First-principles data

When La on Mo's site in 2H-MoS2 in P63/mmc is calculated with DD-RSH-CAM, the d_min(La–S), q = -3 is 2.68 Å and the displacement of La from the lattice site in charge state -3 is 0.03 Å.